DFT results

Y18FeMo5O36 (P-3); r²SCAN+U; bulk modulus B 159 GPa
Hg4Ti6Ta4O25 (C2); r²SCAN+U; bulk modulus B 98 GPa
AgPd3S4 (P2/m); r2SCAN; bulk modulus B 103 GPa
Sr5Sb2As (Pnma); r²SCAN+rVV10; bulk modulus B 36 GPa
W7Rh2Ga (P4/mmm); r2SCAN; bulk modulus B 290 GPa
AlTaO4 (P2/c); r2SCAN; bulk modulus B 231 GPa
NdCo9Si4 (I4/mcm); r2SCAN; bulk modulus B 196 GPa
RbGaPo2 (I4/mcm); r2SCAN; bulk modulus B 17 GPa
TaW3C3 (Pm-3m); r2SCAN; bulk modulus B 356 GPa
Ca2NiHfO6 (P2_1/c); r2SCAN; bulk modulus B 184 GPa
Cs2LiInBi2 (P-4m2); r²SCAN+rVV10; bulk modulus B 19 GPa
Rh2Mo3O12 (C2/c); r²SCAN+U; bulk modulus B 35 GPa
Mg3V2O8 (Cmce); r2SCAN; bulk modulus B 121 GPa
SrCa8Cu7F32 (Pmmm); r²SCAN+U; bulk modulus B 81 GPa
Li2Pd2Be (Pm); r2SCAN; bulk modulus B 76 GPa
Ta4Fe3CoSi4 (Pm); r²SCAN+rVV10; bulk modulus B 215 GPa
Sc8Ag4Ga3Sn (Pm-3m); r2SCAN; bulk modulus B 88 GPa
Y2O2S (Immm); r2SCAN; bulk modulus B 103 GPa
MoCoIr2 (Cmcm); r2SCAN; bulk modulus B 303 GPa
Hf3Au2N2 (Pmmn); r2SCAN; bulk modulus B 192 GPa
CsY3Zr5N9 (P3m1); r²SCAN+rVV10; bulk modulus B 177 GPa
MgBe3Po2Te2 (P-4m2); r²SCAN+rVV10; bulk modulus B 50 GPa
CrTiO3 (P-1); r²SCAN+U; bulk modulus B 214 GPa
BiCuO3 (R3c); r2SCAN; bulk modulus B 127 GPa